First-principles data

Compound	Symmetry	Case	Method	Remark	Result
In4Ga2PAs5	Pm	neutral As vacancy (site 3 of 5), 24-atom cell	HSE06 hybrid DFT	doubtful	total spin moment ms of the cell 0.000 μB; max. atomic spin moment ms 0.000 μB
Fr2AsP2	Fmmm, #69	neutral Fr monovacancy (V_{Fr}) (8-fold site), supercell of 30 atoms	optB86b-vdW	doubtful	total spin moment ms of the cell 0.495 μB; max. atomic spin moment ms 0.023 μB
Sr2NH	R-3m	neutral Sr vacancy, 28-atom cell	AK13	-	total spin moment ms of the cell 2 μB; max. atomic spin moment ms 0.460 μB
MgCu2SnSe4	I-42m	neutral Sn vacancy, 32-atom cell	r2SCAN meta-GGA	doubtful: the moment doesn't fit the electron count, so bands are partly filled on this k-mesh	total spin moment ms of the cell 2.587 μB; max. atomic spin moment ms 0.172 μB
InCrS3	-	neutral In monovacancy (V_{In}) in a sheet, supercell of 20 atoms	r2SCAN+rVV10	doubtful	total spin moment ms of the cell 9 μB; max. atomic spin moment ms 2.888 μB
Li4Ca2MgSi2N6	C2/m, #12	Pt incorporated on the Li sublattice (Pt_{Li}), substitution level 1/12	r2SCAN+rVV10	-	total spin moment ms of the cell 1 μB; max. atomic spin moment ms 0.286 μB
HfVSi2O7	C2, #5	N incorporated on the O sublattice (N_{O}) (site 1 of 4), substitution level 1/21	DFT (PBEsol)	-	total spin moment ms of the cell 8 μB; max. atomic spin moment ms 2.096 μB
Na5CuO2Te	P4/mmm	As substituting for Te, 1 in 4	r2SCAN meta-GGA	doubtful: two programs disagree under PBEsol	total spin moment ms of the cell 1 μB